Within PBE0-D3(BJ) on r²SCAN+rVV10 geometries, the reaction Si-CH3 + HBr → Si-Br + CH4 of one molecule with one Si-CH3 bond in amorphous hydrogenated silicon carbonitride (a-SiCN:H) containing 39 at.% hydrogen (Si₃₆N₂₂C₂₈H₅₄ model) (attack on Si bonded to 2 N and 2 C, cleaving one 1.87 Å bond to C that carries 3 H and 1 Si, at 110°, 111° and 113° to that bond, site chosen for low product energy) (remark: barely checked against measurements; the glass is a bond-switching model; probably about 0.2 eV too low, to judge by coupled cluster on molecules) is found to have a transition state energy ETS (referenced to the free gas and pristine glass) of 0.74 eV and an Ea (from the molecule's lowest state next to the bond) of 0.58 eV.
The reaction O-H* + HfCl4 → O-HfCl3* + HCl at a full inhibitor layer of 2,2,6,6-tetramethyl-3,5-heptanedione (enol) (bound by Hthd + OH* → C11H19O2* + H2O; 1.7 per nm²) on amorphous HfO2 with 6.7 OH per nm² (1.19 nm² cell) was studied in rev-vdW-DF2//r²SCAN+rVV10 (remark: not checked against measurements; a surface atom is drawn up, over an unknown barrier; an unconfirmed saddle; one patch of a glass that a learned potential made), where its transition-state energy referenced to the reactants at infinite separation equals 0.69 eV, its energy barrier with respect to the adsorbed state equals 1.04 eV and its ΔETS, inhibited minus uninhibited surface, each at its best site equals 2.01 eV.
The reaction O-H* + Hf(NMe2)4 → O-Hf(NMe2)3* + HNMe2 (Hf(NMe2)4 = tetrakis(dimethylamido)hafnium) at a full inhibitor layer of acetic acid (bound by AcOH + OH* → C2H3O2* + H2O; 4.1 per nm²), less one molecule per cell, on amorphous TiO₂ with 4.1 OH/nm² (supercell area of 1.46 nm²) was studied in r²SCAN+rVV10 (remark: not checked against measurements; from a constrained structure, not a true saddle; one patch of a glass that a learned potential made), where its transition-state energy referenced to the reactants at infinite separation equals -1.27 eV and its ΔETS, inhibited minus uninhibited surface, each at its best site equals 0.92 eV.
Within PBE0-D3(BJ) on r²SCAN+rVV10 geometries, the reaction B-N + HF → B-F + H-N of one molecule with one B-N bond in amorphous sp²-bonded BN (at one 1.46 Å bond picked as typical, with the attacked B bonded to 3 N, and the leaving N to 3 B at angles of 121° and 129° to the bond) (remark: barely checked against measurements; the glass is a bond-switching model; probably about 0.2 eV too low, to judge by coupled cluster on molecules) is found to have a transition state energy ETS (referenced to the free gas and pristine glass) of 0.74 eV and an Ea (from the molecule's lowest state next to the bond) of 1.16 eV.
The reaction Mo(cht)(CO)2* + H2 → MoH(cht)(CO)2* + H* (with that H on an atom that held the fragment) on amorphous Si₃N₄ (4.3 NH₂/nm², 4.3 NH/nm²) after the reaction Mo(cht)(CO)₃ → Mo(cht)(CO)₂* + CO (supercell area of 1.16 nm²) was studied in rev-vdW-DF2//r²SCAN+rVV10 (remark: not checked against measurements; a lower path may exist; its edge-sharing tetrahedra may be unusually reactive; one patch of a glass that a learned potential made; the reference surface relaxed to a lower form; the slab has a lower form), where its transition-state energy referenced to the reactants at infinite separation equals 1.00 eV.
Within rev-vdW-DF2//r²SCAN+rVV10, the reaction O-H* + Ru(dmbd)(CO)3 → O-Ru(CO)3(dmbd·H)* (Ru(dmbd)(CO)3 = tricarbonyl(2,3-dimethylbutadiene)ruthenium) at a full inhibitor layer of (dimethylamino)trimethylsilane (bound by SiMe3(NMe2) + H* → SiC3H9* + C2H7N; 0.7 per nm²) on SiOCH model surface of methylated a-SiO₂ (2.8 Si-CH₃/nm², 1.4 OH/nm²) (supercell area of 1.45 nm²) (remark: not checked against measurements; an unconfirmed saddle; one patch of a glass that a learned potential made; the slab may have a lower form) is found to have a transition-state energy referenced to the reactants at infinite separation of 1.32 eV, an energy barrier with respect to the adsorbed state of 1.79 eV and a ΔETS, inhibited minus uninhibited surface, each at its best site of 0.72 eV.
Within rev-vdW-DF2//r²SCAN+rVV10, the reaction [C2H3O2]* + MoO2Cl2 → Cl* + [C2H3O2]MoO2Cl at a full inhibitor layer of acetic acid (bound by AcOH + OH* → C2H3O2* + H2O; 3.4 per nm²) on amorphous WO₃ with 4.1 × 10¹⁴ OH/cm² (model of W native oxide) (supercell area of 1.46 nm²) (remark: not checked against measurements; one patch of a glass that a learned potential made) is found to have a transition-state energy referenced to the reactants at infinite separation of 1.39 eV, an energy barrier with respect to the adsorbed state of 2.11 eV, a reaction energy with the products still adsorbed, referenced to the separated reactants of -0.09 eV and a ΔE_rxn (separated reactants → separated products) of 0.20 eV.
The reaction Ru(PhEt)(Et-chd) → Ru(PhEt)* + Et-chd* (Ru(PhEt)(Et-chd) = (1-ethyl-1,4-cyclohexadiene)(ethylbenzene)ruthenium) at a full inhibitor layer of bis(dimethylamino)dimethylsilane (bound by SiMe2(NMe2)2 → SiC4H12N* + C2H6N*; 1.1 per nm²) on bare TiN(100) surface (supercell area of 1.78 nm²) was studied in optB88-vdW//r²SCAN+rVV10 (remark: not checked against measurements; a spectator ligand has slipped on or left its metal; a structure isn't fully relaxed; from a constrained structure, not a true saddle), where its transition-state energy referenced to the reactants at infinite separation equals 1.66 eV and its ΔETS, inhibited minus uninhibited surface, each at its best site equals 1.68 eV.
The reaction La-O + NH3 → La-NH2 + H-O of one molecule with one La-O bond in amorphous-phase LaAlO₃ (3-bond average, typical sites) was studied in PBE0-D3(BJ) on r²SCAN+rVV10 geometries (remark: barely checked against measurements; a learned potential made the glass; probably about 0.2 eV too low, to judge by coupled cluster on molecules; the search is unsure in glasses with a metal; at some sites the attacked bond doesn't fully break; at some sites a higher saddle may lie on the way), where its transition state energy ETS (referenced to the free gas and pristine glass) equals 1.82 eV.
The reaction HfCp(NMe2)3 → C11H22HfN3* + H* (by C-H scission; HfCp(NMe2)3 = (cyclopentadienyl)tris(dimethylamido)hafnium) at a full inhibitor layer of bis(dimethylamino)dimethylsilane (bound by SiMe2(NMe2)2 → SiC6H17N2* + ½ H2; 1.9 per nm²) on clean Ru(0001) (supercell area of 1.57 nm²) was studied in rev-vdW-DF2//r²SCAN+rVV10 (remark: not checked against measurements; an unconfirmed saddle; the inhibitors move aside, over an unknown barrier), where its transition-state energy referenced to the reactants at infinite separation equals 0.58 eV, its energy barrier with respect to the adsorbed state equals 1.24 eV and its ΔETS, inhibited minus uninhibited surface, each at its best site equals 2.91 eV.
The reaction Si-O + H2O → Si-OH + H-O of one molecule with one Si-O bond in boron-doped amorphous silica (4 B per 15 Si, Si₃₀B₈O₇₂ supercell) (one typical bond, r = 1.63 Å, θ(Si–O–Si) = 140°, nearest neighbors of attacked Si: 4 O, of leaving O: 2 Si) was studied in rev-vdW-DF2 on r²SCAN+rVV10 geometries (remark: barely checked against measurements; the glass is a bond-switching model; probably about 0.2 eV too low, to judge by coupled cluster on molecules), where its transition state energy ETS (referenced to the free gas and pristine glass) equals 1.27 eV and its Ea (from the molecule's lowest state next to the bond) equals 1.68 eV.
Within rev-vdW-DF2//r²SCAN+rVV10, the reaction Mo(C6H6)2 → Mo(C6H6)* + C6H6 at a full inhibitor layer of acetic acid (bound by AcOH + OH* → C2H3O2* + H2O; 5.4 per nm²) on amorphous Al₂O₃ with 7.2 OH/nm² (supercell area of 1.11 nm²) (remark: not checked against measurements; a structure isn't fully relaxed; from a constrained structure, not a true saddle; one patch of a glass that a learned potential made; the reference layer relaxed to a lower form; the slab has a lower form; the true top may be higher) is found to have a transition-state energy referenced to the reactants at infinite separation of 3.45 eV and a ΔETS, inhibited minus uninhibited surface, each at its best site of 2.38 eV.